First-principles data

formula & space group & method & remark & result \\
\hline
Pd-Cu-Zn compound Pd2Cu2Zn3 & C2/m & r2SCAN & - & elastic modulus c44 58.0 GPa; elastic modulus c55 36.6 GPa; elastic modulus c66 80.8 GPa; elastic modulus c15 -43.7 GPa; elastic modulus c25 22.2 GPa; elastic modulus c35 16.8 GPa \\
La3AgN (lanthanum silver nitride) & Cmcm & r2SCAN+rVV10 & - & elastic modulus c44 9.1 GPa; elastic modulus c55 23.0 GPa; elastic modulus c66 15.0 GPa \\
Sr2Ge2Bi & Cmmm & r2SCAN+rVV10 & - & elastic modulus c11 66.5 GPa; elastic modulus c12 45.2 GPa; elastic modulus c13 30.4 GPa; elastic modulus c22 99.5 GPa; elastic modulus c23 9.2 GPa; elastic modulus c33 79.7 GPa \\
NbIr5Al4 & P4/mmm & r2SCAN & - & elastic modulus c11 469 GPa; elastic modulus c12 138 GPa; elastic modulus c13 174 GPa; elastic modulus c33 420 GPa; elastic modulus c44 154 GPa; elastic modulus c66 135 GPa \\
SrLa4Ag5 & P4/mmm & r2SCAN & - & elastic modulus c11 67.7 GPa; elastic modulus c12 38.6 GPa; elastic modulus c13 38.7 GPa; elastic modulus c33 70.5 GPa; elastic modulus c44 20.4 GPa; elastic modulus c66 22.9 GPa \\
La-Ag-Zn compound La2Ag2Zn & C2/m & r2SCAN & - & elastic modulus c46 1.6 GPa \\
BaIrPdAs2 (barium iridium palladium arsenide) & I-4m2 & r2SCAN & elastically unstable & elastic modulus c11 124 GPa; elastic modulus c12 34.2 GPa; elastic modulus c13 60.6 GPa; elastic modulus c33 91.4 GPa; elastic modulus c44 22.3 GPa; elastic modulus c66 -17.0 GPa \\
Tm2CuB4O10 & P21/c & r2SCAN & - & elastic modulus c11 360 GPa; elastic modulus c12 118 GPa; elastic modulus c13 120 GPa; elastic modulus c22 353 GPa; elastic modulus c23 132 GPa; elastic modulus c33 448 GPa \\
Y4GaTe2S & P2/m & r2SCAN+rVV10 & - & elastic modulus c46 21.2 GPa \\
EuMnOSe & Cmc21 & r2SCAN & - & elastic modulus c11 108 GPa; elastic modulus c12 56.4 GPa; elastic modulus c13 26.6 GPa; elastic modulus c22 83.9 GPa; elastic modulus c23 33.4 GPa; elastic modulus c33 133 GPa \\
La4PtAsTe2 & P2/m & r2SCAN+rVV10 & - & elastic modulus c11 87.9 GPa; elastic modulus c12 45.8 GPa; elastic modulus c13 45.3 GPa; elastic modulus c22 103 GPa; elastic modulus c23 49.8 GPa; elastic modulus c33 92.2 GPa \\
Sm3SbO7 & Cmcm & r2SCAN & - & elastic modulus c11 253 GPa; elastic modulus c12 102 GPa; elastic modulus c13 103 GPa; elastic modulus c22 284 GPa; elastic modulus c23 122 GPa; elastic modulus c33 300 GPa \\